First-principles data

BiF4 [I41/amd]
functional: r2SCAN
resistivity–mean free path product along the worst axis: 161 ×10⁻¹⁶ Ω m²

Ni$_2$TiZr$_2$ [Immm, no. 71]
functional: r2SCAN
resistivity–mean free path product along the worst axis: 12.3 ×10⁻¹⁶ Ω m²

GaAu$_5$ [P2$_1$/m, no. 11]
functional: r2SCAN
resistivity–mean free path product along the worst axis: 15.5 ×10⁻¹⁶ Ω m²

NpAs$_2$ (neptunium diarsenide) [P4/nmm, no. 129]
functional: r2SCAN
resistivity–mean free path product along the worst axis: 176 ×10⁻¹⁶ Ω m²

RhSrBaAs [Amm2, no. 38]
functional: r2SCAN+rVV10
resistivity–mean free path product along the worst axis: 455 ×10⁻¹⁶ Ω m²

InNi$_8$Fe$_2$ [C2/m, no. 12]
functional: r2SCAN
resistivity–mean free path product along the worst axis: 12.6 ×10⁻¹⁶ Ω m²
transport spin polarisation: 82 %

AlNi$_3$Mn$_2$ [P-3m1, no. 164]
functional: r2SCAN
resistivity–mean free path product along the worst axis: 13.8 ×10⁻¹⁶ Ω m²
transport spin polarisation: 72 %

AlGa$_3$Cu$_4$La$_2$ [P-4m2, no. 115]
functional: r2SCAN
resistivity–mean free path product along the worst axis: 18.0 ×10⁻¹⁶ Ω m²

Mg2Cu2In [C2/m]
functional: r2SCAN
resistivity–mean free path product along the worst axis: 17.8 ×10⁻¹⁶ Ω m²

AgPdYLa [Amm2, no. 38]
functional: r2SCAN
resistivity–mean free path product along the worst axis: 22.5 ×10⁻¹⁶ Ω m²

SrLaMn2O6 [I-42m]
functional: r2SCAN+U
resistivity–mean free path product along the worst axis: 33.2 ×10⁻¹⁶ Ω m²
transport spin polarisation: 100 %

Pd$_6$Sc$_5$Ca [Cmmm, no. 65]
functional: r2SCAN
resistivity–mean free path product along the worst axis: 11.7 ×10⁻¹⁶ Ω m²